Computed values

[r²SCAN+rVV10] β-Si3N4(0001) surface terminated with 6.0 OH nm⁻² and 6.0 NH nm⁻², (dimethylamino)trimethylsilane adsorbed, 1.50 nm² cell (remark: the slab has a lower form): minimum N(molecule)–H(surface) distance = 1.51 angstrom, net Bader charge on the adsorbed molecule = 0.13 e
[r²SCAN+rVV10] amorphous SiO2 with 4.1 OH per nm², tetrakis(dimethylamido)hafnium adsorbed on a full inhibitor layer of 1,3-diisopropylimidazol-2-ylidene (bound by IiPr + H* → C9H17N2*; 0.7 per nm²), 1.45 nm² cell (remark: one patch of a glass that a learned potential made; the slab has a lower form): minimum N(molecule)–H(surface) distance = 1.53 angstrom, minimum Hf(molecule)–O(surface) distance = 2.27 angstrom, height of the precursor's Hf relative to the undisturbed layer's topmost non-H atom = -0.1 angstrom, net Bader charge on the adsorbed molecule = 0.08 e
[r²SCAN+rVV10] amorphous HfO2 with 6.7 OH per nm², (cyclopentadienyl)tris(dimethylamido)hafnium adsorbed on a full inhibitor layer of bis(dimethylamino)dimethylsilane (bound by SiMe2(NMe2)2 + H* → SiC4H12N* + C2H7N; 1.7 per nm²), less one molecule per cell,, 1.19 nm² cell (remark: one patch of a glass that a learned potential made): minimum N(molecule)–H(surface) distance = 2.09 angstrom, height of the precursor's Hf relative to the undisturbed layer's topmost non-H atom = -1.0 angstrom, net Bader charge on the adsorbed molecule = 0.02 e